DFT results

monoclinic Nb2Ti6La5Li3O26 in P2
functional: r2SCANh
electronic permittivity: 4.72
lowest optical vibration at Γ: -33 cm⁻¹
highest vibration at Γ, with the longitudinal shift: 936 cm⁻¹

orthorhombic SnNiHo in Pnma
functional: r2SCAN
remark: 4f moments left out
magnetic moment: 0.00 μB/atom

ZnAl2Te4 in I-4, bands: r2scan, direction: fastest, kelvin: 300, field: 100, length: 50
functional: Monte Carlo on r2SCAN's valleys
maximum drift velocity of electrons: 0.68 10⁷ cm/s
field at which electrons reach 90% of their maximum velocity: 68 kV/cm
fall of the electrons' velocity between the field of its maximum and twice that field: 12 %
drift velocity of electrons at 100 kV/cm: 0.68 10⁷ cm/s
mean energy of electrons at 100 kV/cm: 0.174 eV
mean velocity of electrons over their first 50 nm at 100 kV/cm: 0.72 10⁷ cm/s

trigonal Ge5Te6 in P-31c
functional: r2SCAN
density: 5.44 g/cm³
energy above competing phases: 53 meV/atom
cohesive energy: 3.01 eV/atom